Compound, Case, Method, Result
PH adsorbed on Ni/Si-terminated NiSi(111), -, rev-vdW-DF2, minimum adsorbate–surface P–Si distance 2.33 angstrom; minimum adsorbate–surface P–Ni distance 2.38 angstrom; adsorbate P–H bond length 1.44 angstrom
PF3 adsorbate on the Co/Si-terminated CoSi(100) slab with a pre-existing Si adlayer of 15.4 atoms nm⁻², periodic surface cell of 1.17 square nanometres, rev-vdW-DF2, minimum adsorbate–surface P–Si distance 2.31 angstrom; length of the longest F-P bond within the adsorbed species 1.63 angstrom
PH3 on the Si-terminated (111) surface of NiSi2, -, rev-vdW-DF2, minimum adsorbate–surface P–Si distance 2.33 angstrom; adsorbate P–H bond length 1.42 angstrom